Computed values

Crystal; Symmetry; Theory; ΔH_f [eV per atom]
BaTa2F6; P-31m; optPBE-vdW; -2.8